Formula  Symmetry  System  Theory  Remark  Result  expt.
NbMo3S8  Cm  sheet, 2 layers  mBEEF  -  theoretical band gap 0.00 eV  -
RhAgGeS4  #74  neutral sulfur on the germanium site (S_Ge), 28 atoms per supercell, pure elements as reference  HSE06  doubtful: it includes the strain energy of another functional's geometry  formation energy 3.40 eV  -
MoTa8(100) slab  #139  14.7-Å-thick slab  HSE06  -  work function 3.69 eV  -
CoIrTa(10-10) slab  #194  7.3-Å-thick slab  N12  -  surface energy 2.79 J/m²  -
1T-HfTe2  -  -  r²SCAN+rVV10  -  lattice constant a 3.968 Å; lattice constant c 6.786 Å  a = 3.951, c = 6.659 Å (CdI2 type)
beta-MoSi2  #180  substitutional aluminum on the molybdenum site (Al_Mo), substitution level 1/9  r²SCAN  -  theoretical gap between filled and empty levels 0.000 eV  -
IrRuO4  #109  -  r²SCAN  -  elastic constant C33 633.8 GPa; elastic constant C44 119.2 GPa; Poisson's ratio (Hill average) 0.336; longitudinal speed of sound in a polycrystal 6.810 km/s; transverse speed of sound in a polycrystal 3.385 km/s; elastic Debye temperature 516.5 K  -
Ca2VO4  Pbam  (010) surface, 13.7 Å film  GGA-PBEsol  -  net magnetic moment 0.14 μB per atom  -
Sn2Au3Sb  -  film with its surfaces parallel to the (110) planes, film thickness ~13 Å, plane indexed on the ordered lattice, In replacing the outermost Sn atoms  GGA-PBEsol  -  density of states within about 0.2 eV of the Fermi level 0.381 states/eV per atom  -
Rh4VMg3  #166  -  rev-vdW-DF2  -  density of states within about 0.4 eV of the Fermi level 0.490 states/eV per atom  -
TaVPd6  P4/mmm  -  HSE06  doubtful: the average over energy may be far from the value at the Fermi level itself, and can even change the other way  spin polarisation near the Fermi level 55.80 %  -
Sr2PbO4-type SnCd2O4  -  -  GW (G₀W₀@HSE06)  -  theoretical widest gap near the Fermi level 2.209 eV; theoretical gap between filled and empty levels 2.209 eV  -
Ge5Si  P21  neutral Ge vacancy (site 2 of 5), 24-atom cell, Si-rich  r²SCAN  -  formation energy 3.07 eV  -
UO2Br  -  2D form  optB86b-vdW+U+SOC  -  ionization potential 7.40 eV  -
AgNiSrGe  #129  -  r²SCAN  doubtful: it includes the strain energy of another functional's geometry  formation energy -0.35 eV per atom  -
CoMoTa2(110) slab  #123  8.9-Å-thick slab  vdW-DF-C09  -  density of states within about 0.2 eV of the Fermi level 0.816 states/eV per atom  -